{"compound": "La4Ag3Zn", "space_group": "P4/mmm", "system": "at 4 GPa", "method": "r2SCAN meta-GGA", "average DOS within approximately ±0.2 eV of the Fermi level [states/eV per atom]": 0.868}
{"compound": "Ti3S4Se2", "space_group": "P3m1", "method": "DFT-LDA", "average DOS within approximately ±0.2 eV of the Fermi level [states/eV per atom]": 0.242}
{"compound": "Cu5 Sn2", "space_group": "#123", "system": "keeping the Pt₅Sn₂ lattice", "method": "DFT (PBEsol)", "average DOS within approximately ±0.2 eV of the Fermi level [states/eV per atom]": 0.349}
{"compound": "Mg5 Ti3", "space_group": "#47", "method": "DFT (PBEsol)", "average DOS within approximately ±0.2 eV of the Fermi level [states/eV per atom]": 0.984, "degree of spin polarisation around EF [%]": -3.58, "maximum local spin moment [μ_B]": 0.767}
{"compound": "Nb2C", "space_group": "P-3m1", "method": "LAK", "average DOS within approximately ±0.2 eV of the Fermi level [states/eV per atom]": 0.288, "average Fermi velocity [10⁵ m/s]": 3.764}
{"compound": "Hf3 Sn1", "space_group": "#223", "method": "MS2", "average DOS within approximately ±0.2 eV of the Fermi level [states/eV per atom]": 1.220}
{"compound": "WC-type ZrTe", "system": "under biaxial strain of +2.4% in the (10-10) plane", "method": "r2SCAN meta-GGA", "average DOS within approximately ±0.2 eV of the Fermi level [states/eV per atom]": 0.129, "strain-induced change in total energy [meV/atom]": 14.99, "half-trace of the in-plane stress tensor (compression negative) [GPa]": 4.144}
{"compound": "PdIn", "space_group": "P6/mmm", "method": "DFT (PBEsol)", "average DOS within approximately ±0.2 eV of the Fermi level [states/eV per atom]": 0.412, "ħω_p (directional average) [eV]": 5.582, "intraband plasma energy for polarisation parallel to the basal plane [eV]": 3.421, "ħω_p,c [eV]": 8.371, "orientation-averaged ρλ product [10⁻¹⁶ Ω m²]": 13.91, "in-plane ρ0 × λ (⊥ c) [10⁻¹⁶ Ω m²]": 29.48}
{"compound": "Mg1 Rh5", "space_group": "#189", "method": "HSEsol", "average DOS within approximately ±0.2 eV of the Fermi level [states/eV per atom]": 0.572}
{"compound": "Se1 Sn4 Te4 Zn1", "space_group": "#107", "method": "HSE06 hybrid DFT", "average DOS within approximately ±0.2 eV of the Fermi level [states/eV per atom]": 0.047}
{"compound": "Sn1 Ti2", "space_group": "#194", "method": "DFT-LDA", "remark": "doubtful: the average over energy may be far from the value at the Fermi level itself, and can even change the other way", "average DOS within approximately ±0.2 eV of the Fermi level [states/eV per atom]": 0.592}
{"compound": "BaCa2Mg", "space_group": "P4/mmm", "method": "r2SCAN-L", "average DOS within approximately ±0.2 eV of the Fermi level [states/eV per atom]": 1.321, "average Fermi velocity [10⁵ m/s]": 2.685}
{"compound": "Ag1 Pd1 Ti2", "space_group": "#123", "method": "DFT (PBEsol)", "remark": "doubtful", "average DOS within approximately ±0.2 eV of the Fermi level [states/eV per atom]": 1.168}
{"compound": "Au2 Ba1 Sc1", "space_group": "#123", "method": "LDA+SOC", "average DOS within approximately ±0.2 eV of the Fermi level [states/eV per atom]": 0.816, "average Fermi velocity [10⁵ m/s]": 3.907}
{"compound": "In1 Mg1 Ni1 Rh1", "space_group": "#216", "method": "HSE06 hybrid DFT", "average DOS within approximately ±0.2 eV of the Fermi level [states/eV per atom]": 0.403, "average Fermi velocity [10⁵ m/s]": 5.721}
{"compound": "Ag1 Cu2 Sn1", "space_group": "#119", "method": "HSE06 hybrid DFT", "average DOS within approximately ±0.2 eV of the Fermi level [states/eV per atom]": 0.211, "average Fermi velocity [10⁵ m/s]": 11.78}
{"compound": "Al1 Ni1 Ru1 Sc1", "space_group": "#216", "method": "WC", "average DOS within approximately ±0.2 eV of the Fermi level [states/eV per atom]": 0.265, "average Fermi velocity [10⁵ m/s]": 3.557}
{"compound": "C49 HfSi₂", "system": "pressure: 4 GPa", "method": "vdW-DF3-opt1", "average DOS within approximately ±0.2 eV of the Fermi level [states/eV per atom]": 0.227}
{"compound": "Mn1 P1 Pd5", "space_group": "#123", "system": "keeping the MnNi₅P lattice", "method": "HSE06 hybrid DFT", "average DOS within approximately ±0.2 eV of the Fermi level [states/eV per atom]": 0.170, "degree of spin polarisation around EF [%]": 42.76, "maximum local spin moment [μ_B]": 4.185}
{"compound": "Mg1 Pd5", "space_group": "#65", "system": "pressure: 1.5 GPa", "method": "TASK", "average DOS within approximately ±0.2 eV of the Fermi level [states/eV per atom]": 0.913}
{"compound": "Ge1 V5", "space_group": "#65", "method": "HSE06 hybrid DFT", "average DOS within approximately ±0.2 eV of the Fermi level [states/eV per atom]": 0.511}
{"compound": "Ga1 La3 Zn2", "space_group": "#123", "method": "r2SCAN+D3(BJ)-ATM", "average DOS within approximately ±0.2 eV of the Fermi level [states/eV per atom]": 1.011}
{"compound": "Al4 Ga2 Ni1 Y1", "space_group": "#123", "method": "DFT (PBEsol)", "average DOS within approximately ±0.2 eV of the Fermi level [states/eV per atom]": 0.190, "Voigt–Reuss–Hill shear modulus [GPa]": 61.52, "aggregate Young's modulus Y (VRH) [GPa]": 153.0, "elastic stiffness constant C11 [GPa]": 183.4, "elastic stiffness constant C12 [GPa]": 43.58, "elastic stiffness constant C13 [GPa]": 72.20}
{"compound": "Cu1 Hf1 Pd1", "space_group": "#129", "method": "HSE06 hybrid DFT", "average DOS within approximately ±0.2 eV of the Fermi level [states/eV per atom]": 0.292}